| Formula | Space group | Case | Method | Remark | Result |
|---|---|---|---|---|---|
| Mg3Fe5Mo4O16 | P-1 | - | r²SCAN+U | - | computed minimum direct energy gap 1.34 eV |
| FeSe | P4/nmm | (001) surface | r2SCAN | - | ionisation energy 4.96 eV |
| Mg2Pd6Pt | P42/mnm | (301)-oriented surface | r2SCAN | - | γ_surf 1.43 J/m^2 |
| RbTlGe2Te3 | C2 | - | r²SCAN+rVV10 | - | ΔEf -0.28 eV atom⁻¹ |
| Ta3Fe3BiSb2 | P3m1 | (0001) surface, no spin | PBEsol | may be polar | γ_surf 1.93 J/m^2 |
| MnInAl2 | P4/nmm | - | r2SCAN | the magnetic order is undecided | net magnetization 0.00 μB/atom |
| Fe4C | P312 | - | r2SCAN | - | computed band gap Eg 0.00 eV |
| CoNi5GeTe2 | I4mm | - | r2SCAN | - | computed band gap Eg 0.00 eV |
| Tl4O(CO3) | Cm | - | r2SCAN | - | computed minimum direct energy gap 1.89 eV |
| RuWO6 | C2/m | - | r²SCAN+rVV10 | - | ΔEf -1.38 eV atom⁻¹ |
| AlMo2(BO3)3 | P-3 | - | r²SCAN+U | - | modulus of rigidity 103 GPa; E-modulus 265 GPa |
| LuNiO2 | I41/amd | - | r²SCAN+U | - | volume per atom 12.4 Å^3/atom |